Compound	Space group	System	Method	Remark	Result
WMo2S6	Cm	-	r2SCAN+D3(BJ)+SOC	doubtful	conduction-band effective mass 0.59 m_e
CsIF	I4/mmm	(1 1 0) slab, slab thickness = 6.2 Å	mBEEF	doubtful: it includes the strain energy of another functional's geometry	surface energy per unit area 0.1 J m-2
TiMo5Pt2	P-4m2	Nb(Ti) defect, site fraction 1/4	r2SCAN	-	lattice constant a 4.993 Å; lattice parameter c 5.004 Å; average bond length at the dopant site (14 nearest neighbors) 2.922 Å; atomic volume change ΔΩ/Ω0 0.402 %
TaNb3AsP3	Cm	Sb substituting for P (site 5 of 6), 1 in 12	MACE-MPA-0 (machine-learned potential)	-	substitutional energy 2.4 eV
Fe3Ir	Pmmn	-	PBEsol+SOC	-	calculated VBM–CBM gap 0.0 eV
Fe6CoPtNi4	Cm	neutral Fe vacancy (site 3 of 6), 36-atom cell, from the pure elements	HSE06	doubtful: it includes the strain energy of another functional's geometry	energy of formation 1.1 eV
Ba2O	P4/nmm	(1 0 0) slab, slab thickness = 5.1 Å	r2SCAN	-	surface energy per unit area 0.3 J m-2
Sr2MnFeO6	P4/mmm	-	PBEsol	-	electronic DOS in a window of about ±0.4 eV centered on the Fermi energy 0.346 states/eV per atom; spin polarisation in the vicinity of the Fermi level 34.86 %; maximum local spin moment 2.716 μB